Simulation summary

Calculations on tetragonal Sn(100)/WC-type ZrTe(101̄0), lattice match 3 with r2SCAN+rVV10 yield a work of separation of 0.442 J/m², a shortest distance across of 3.43 Å and a contact potential of -0.532 eV.